| formula | space group | case | functional | remark | result |
|---|---|---|---|---|---|
| Mg2SnSiN4 | I-42m | +1% [001] uniaxial strain | PBEsol | - | median optical excitation energy 6.749 eV; E_strain 0.595 meV atom⁻¹; uniaxial stress σ (positive in tension) 1.669 GPa |
| 4H-tin(IV) sulfide | - | - | LDA | - | median optical excitation energy 5.083 eV |
| ScCuS2O8 | C2/m | - | TPSS | - | median optical excitation energy 10.21 eV |
| gurimite (barium orthovanadate) | - | +1% [1-100] uniaxial strain | rMGGAC | doubtful: the differences between the cells may be largely numerical noise or rounding | median optical excitation energy 8.050 eV |